First-principles data

Calculations on the MoNbTaW(110) surface (P4mm) (film thickness 11.3 Å) with HSE (remark: doubtful: it includes the strain energy of another functional's geometry) yield a surface energy of 3.02 J/m2.
With PET-MAD-S 1.6 (machine-learned potential), we obtain for the CuGaPt$_2$(100) surface (I4/mmm) (film thickness 6.0 Å) a surface energy of 1.84 J/m2.
Calculations on the MgRh$_4$Sb$_2$Y(11$\bar{2}$0) surface (R$\bar{3}$m) (film thickness 4.4 Å) with HSE (remark: doubtful: it includes the strain energy of another functional's geometry) yield a surface energy of 1.06 J/m2.
With r²SCAN, we obtain for the Au$_2$Ga$_2$HfLa(11$\bar{2}$0) surface (P$\bar{6}$m2) (film thickness 8.9 Å) a surface energy of 1.47 J/m2.
With r²SCAN, we obtain for the (11-20) surface of La3GeS2 (P-3m1) (10.6 Å film) a surface energy of 1.09 J/m2.
With BEEF-vdW, we obtain for the Al$_2$BaS$_4$(100) surface (I422) (film thickness 11.5 Å) (remark: doubtful: it includes the strain energy of another functional's geometry) a surface energy of 0.29 J/m2.
Calculations on the CaRh$_5$Y$_4$(110) surface (P4/mmm) (film thickness 7.2 Å) with HSE12s (remark: doubtful: it includes the strain energy of another functional's geometry) yield a surface energy of 1.37 J/m2.
With BLYP, we obtain for the L21 InPt$_2$Sc(110) surface (film thickness 4.6 Å) (remark: doubtful: it includes the strain energy of another functional's geometry) a surface energy of 0.68 J/m2.
Calculations on the Al$_2$LaPd$_5$(100) surface (I4/mmm) (film thickness 4.2 Å) with r²SCAN yield a surface energy of 1.37 J/m2.
With HSE, we obtain for the (110) surface of CsKAgSb (Ama2) (5.1 Å film) (remark: doubtful: it includes the strain energy of another functional's geometry) a surface energy of 0.30 J/m2.
Calculations on the Br$_5$InTl$_4$(110) surface (I4/m) (film thickness 7.3 Å) with SCAN+rVV10 (remark: doubtful: it includes the strain energy of another functional's geometry) yield a surface energy of 0.19 J/m2.
Calculations on the Ag$_4$Pd$_3$(010) surface (Immm) (film thickness 7.9 Å) with PET-MAD-S 1.6 (machine-learned potential) yield a surface energy of 1.33 J/m2.
Calculations on the Cu$_2$In$_3$Y$_3$(10$\bar{1}$0) surface (P$\bar{6}$2m) (film thickness 19.4 Å) with LDA (remark: doubtful: it includes the strain energy of another functional's geometry) yield a surface energy of 1.56 J/m2.
Calculations on the AlCuPdZn(110) surface (P4mm) (film thickness 6.4 Å) with r²SCAN+D3(BJ) yield a surface energy of 1.68 J/m2.
With r²SCAN+rVV10, we obtain for the Hf$_2$IrTa(110) surface (P4/mmm) (film thickness 6.9 Å) a surface energy of 2.45 J/m2.
Calculations on the (100) surface of HgP2 (Pna21) (14.7 Å film) with SevenNet-l3i5 (machine-learned potential) yield a surface energy of 0.18 J/m2.